Computed values

Task: estimate the r2SCAN+rVV10 result for MgAl2Te3Se (P1) (at 600 K).
Answer: phononic part of the thermal conductivity 2.7 W m-1 K-1, κ_lat without phonon-isotope scattering 2.8 W m-1 K-1, lattice thermal conductivity at a grain size of 100 nm 1.8 W m-1 K-1, phononic thermal diffusivity 2.0 mm²/s, isochoric volumetric heat capacity 1.33 MJ/(m³ K) and heat-capacity-weighted relative anharmonic linewidth (% of phonon frequency) 1.9

Q: What does r2SCAN give for BaNd2CoS5 (barium neodymium cobalt sulfide) (I4/mcm) (at a temperature of 600 K)?
A: The lattice thermal conductivity κL in the a direction is 0.86 W m-1 K-1, the b-direction phonon thermal conductivity kph is 0.86 W m-1 K-1 and the lattice thermal conductivity κl in the c direction is 0.88 W m-1 K-1.